{"formula": "interstitial O near the interface of SiO2 on Si(111)", "case": "0.6 Å into the Si from interface 1, bonded to 2 Si at charge 0, bonded to 2 Si at charge -2", "xc": "r²SCAN", "remark": "one site in one model; one charge is only metastable; its rebonding leaves an atom further out short of a bond; its depth differs with its charge; the same calculation in HSE06 missed its lab check", "thermodynamic charge-state transition energy (-1/-2) from the top of the silicon valence band [eV]": 0.99}
{"formula": "N vacancy close to the Si(001)/Si3N4 interface", "case": "0.3 Å into the amorphous Si3N4 from interface 1", "xc": "r²SCAN", "remark": "one site in one model; the carrier is trapped on other atoms nearby; the defect moves or rebonds away from this site; the same calculation in HSE06 missed its lab check", "thermodynamic charge-state transition energy (0/-1) from the top of the silicon valence band [eV]": 0.27}